DFT results

Crystal  Space group  Functional  Result
Al₆Ba₃Ge₂O₁₆  P1  r2SCAN  cell volume per atom 15.4 Å^3/atom
Cs4KBaNi6O12  P-1  r²SCANh  formation energy per atom -1.47 eV/atom